Calculated properties

Compound & Case & Functional & Remark & ΔE$_{seg}$ for the preferred segregation site, vs an interstitial site in bulk NiAl (<0 = bound) [eV] \\
\hline
interstitial B at the Σ7 (321)[-111] symmetric tilt grain boundary in CsCl-type NiAl & A = 0.92 nm² per solute & RPBE & not checked against measurements & -2.40 \\
N in an interstitial site at the commensurate NiAl(110)/low-quartz SiO$_2$(0001) interface with O termination on the SiO$_2$ side & one impurity atom per 1.74 nm², near-coincidence match of 15:8 surface cells, in-plane rotation 30°, misfit accommodated by straining SiO$_2$ 2.9% and 0.8% & DFT-PBEsol & not checked against measurements; an idealized interface, with no sites tried inside the SiO2; the partner has distorted & -2.57 \\